{"formula": "a parallel bilayer of GaSe-type AlSe on GaSe in AbbA BccB stacking", "case": "sites lettered from the bottom, anions in capitals, strained to a common lattice", "xc": "r2SCAN+rVV10", "remark": "not checked against measurements", "spacing of the atomic planes bounding the van der Waals gap [Å]": 3.343, "electrostatic potential offset between vacuum plateaus (top minus bottom) [mV]": 25.8, "frequency of the shearing vibration between rigid layers [cm^-1]": 13.6, "rigid-layer compressional mode frequency [cm^-1]": 26.4, "interlayer charge transfer (electrons moved from the lower to the upper layer) [×10¹² cm⁻²]": -0.41}
{"formula": "gas-phase ion-pair formation e⁻ + Y(vinyl)3 → Y(vinyl)2⁺ + C2H3⁻ + e⁻", "xc": "CCSD(T)//ωB97X-D3(BJ)", "remark": "not checked against measurements", "thermochemical threshold Eth(0 K) [eV]": 8.25}
{"formula": "amorphous Ga-Zn oxide (Ga:Zn = 1:5)", "case": "O atom (bonded to 1 Ga and 3 Zn; 3.14 Å from the defect) at an O vacancy (charge 0; the missing O was bonded to 4 Zn; nearest metals Zn at 1.6 Å, Zn at 1.7 Å, Zn at 1.9 Å, Zn at 2.4 Å and Zn at 3.1 Å)", "xc": "r²SCAN", "remark": "not checked against measurements; a learned potential made the glass; with the core hole its sign may differ", "initial-state chemical shift of the O 1s binding energy from its mean in the defect-free film [eV]": -0.34, "initial-state oxygen 1s core-electron binding energy minus that of the same atom without the defect [eV]": -0.30}
{"formula": "Hf0.5Zr0.5O2 (polar orthorhombic, Pca2_1) with Sr on 3.12% of cation sites and O-site vacancies of which 1.56% of O sites are compensating and 1.56% uncompensated", "case": "fully relaxed, one Zr16Hf15SrO62 SQS, uniform shift-across (SA) switching path through Pbcm, O passing through the cation planes", "xc": "r2SCAN+rVV10", "remark": "not checked against measurements", "polarization reversal barrier [meV per formula unit]": 142.5, "end-point energy difference of the switching path (final minus initial) at fixed dopant arrangement [meV per formula unit]": 7.0, "½ΔP on switching, c-axis component [μC cm⁻²]": 65.9}